dissociative electron attachment to gas-phase CF yielding F⁻ and C by PBE0-D3(BJ)//ωB97X-D3(BJ) (remark: not checked against measurements) → thermochemical threshold energy at 0 K 2.53 eV
Cl_i defect in amorphous Ga-Zn oxide, cation ratio Ga:Zn = 1:1, three-coordinate chloride site when q = -1, r(Zn–Cl) = 2.39, 2.46 and 2.75 Å, EC − EF = 0, ½Cl2 reference state by HSE (remark: a learned potential made the glass; not checked against measurements; one site in one model) → formation energy (charge -1) -0.77 eV
TaAs (#109), free-standing [110] NW (diameter 0.95 nm), 20 atoms per unit cell, composition Ta10As10 by r²SCAN (remark: partly reconstructed from the ideal cut) → density of states at the Fermi level (broadened, with the Fermi level inside its gap) 0.390 states/(eV atom)
H-covered Si(110) surface, apart from the reacting sites, reaction GeH3C4H9(g) → GeH2C4H9* + H* (dissociative adsorption) at two bonded surface atoms (bare Si and bare Si), 1.25 nm² supercell by r²SCAN+rVV10 (remark: this method missed its lab check on barriers) → activation barrier (from the adsorbed state) 0.49 eV, transition-state energy (relative to the separated reactants) -0.20 eV, overall barrier (largest rise from any state to a later one) 0.49 eV